Formula & Space group & System & observed & Theory & Remark & Result \\
\hline
1T-titanium diselenide & P-3m1 & -1.6% biaxial strain in the (0001) plane & - & rev-vdW-DF2 & without LO-TO splitting & maximum zone-center phonon frequency (no LO-TO splitting) 307 cm-1 \\
1T-HfSe2 & P-3m1 & +1.6% uniaxial strain along [11-20], other dimensions held & unstrained HfSe2 (P-3m1): band gap = 1.1 eV & HSE06@PBE & - & calculated band-gap energy 1.08 eV \\
ZrSiC2 & P3m1 & - & - & PET-MAD-S 1.6 (machine-learned potential) & - & formation energy from the elements -0.15 eV/atom \\
L12 Pt3Fe & Pm-3m & - & - & MACE-MPA-0 (machine-learned potential) & not the ground state; without LO-TO splitting & maximum zone-center phonon frequency (no LO-TO splitting) 184 cm-1 \\